Simulation summary

Calculations on Lu3Au3Sb4 (I-43d) (temperature: 300) with DFT-r2SCAN yield a lattice thermal conductivity along the c axis at room temperature (BTE, r2SCAN) of 0.99 W/m-K. With DFT-r2SCAN, we obtain for 2H-CuAlO₂ (temperature: 300) a lattice thermal conductivity along the c axis at room temperature (BTE, r2SCAN) of 79.32 W/m-K. Measurements on CuAlO2 (delafossite, R-3m) find a thermal conductivity of 3.5 W/(m K) (298 K). With DFT-r2SCAN, we obtain for ScAlO3 (P63cm) (temperature: 300) a lattice thermal conductivity along the c axis at room temperature (BTE, r2SCAN) of 17.99 W/m-K. Calculations on zinc-blende AlAs (F4̄3m) (temperature: 300) with r2SCAN+rVV10 yield a lattice thermal conductivity along the c axis at room temperature (BTE, r2SCAN) of 100.45 W/m-K. In the lab, AlAs (F-43m) shows a thermal conductivity of 0.8 W/(cm K) (300 K). Calculations on MgSb2 (I4122) (temperature: 300) with r2SCAN+rVV10 yield a lattice thermal conductivity along the c axis at room temperature (BTE, r2SCAN) of 4.22 W/m-K. With DFT-r2SCAN, we obtain for K2SiS4 (P-1) (temperature: 300) a lattice thermal conductivity along the c axis at room temperature (BTE, r2SCAN) of 0.52 W/m-K. With r2SCAN+rVV10, we obtain for zinc-blende InSb (F4̄3m) (temperature: 300) a lattice thermal conductivity along the c axis at room temperature (BTE, r2SCAN) of 15.72 W/m-K. When InSb (F-43m) is measured, the thermal conductivity is 16 W/(m K) (300 K, lattice part). Calculations on ruarsite (RuAsS) (P21/c) (temperature: 300) with r2SCAN+rVV10 yield a lattice thermal conductivity along the c axis at room temperature (BTE, r2SCAN) of 36.73 W/m-K.